Simulation summary

tetragonal Ca1 Ir1 Ta1 (space group P4/nmm, tetragonal) by DFT-r2SCAN -> unscreened intraband plasma energy 3.93 eV, minimum unscreened ħω_p over polarizations 1.95 eV, lowest plasmon energy 13.60 eV, solar absorptance αs (opaque) 55 %, daylight transmittance of a 10 nm film 33 %, width of the energy range where the principal components of Re ε differ in sign 0.00 eV
orthorhombic Cu3 Ga4 Zr2 (space group Cmce, orthorhombic) by DFT-r2SCAN -> unscreened intraband plasma energy 3.65 eV, minimum unscreened ħω_p over polarizations 3.01 eV, lowest plasmon energy 15.78 eV, plasmonic figure of merit −ε′/ε″ at 633 nm 0.10, solar absorptance αs (opaque) 42 %, daylight transmittance of a 10 nm film 28 %
tetragonal Cr4 Pd1 V5 (space group P4/mmm, tetragonal) by DFT-r2SCAN -> unscreened intraband plasma energy 3.91 eV, minimum unscreened ħω_p over polarizations 2.80 eV, lowest plasmon energy 10.58 eV, solar absorptance αs (opaque) 41 %, daylight transmittance of a 10 nm film 15 %, width of the energy range where the principal components of Re ε differ in sign 0.00 eV
orthorhombic Au6 Cu5 Pt1 (space group Immm, orthorhombic) by DFT-r2SCAN -> unscreened intraband plasma energy 6.99 eV, minimum unscreened ħω_p over polarizations 6.85 eV, plasmonic figure of merit −ε′/ε″ at 633 nm 0.83, solar absorptance αs (opaque) 27 %, daylight transmittance of a 10 nm film 35 %, width of the energy range where the principal components of Re ε differ in sign 0.00 eV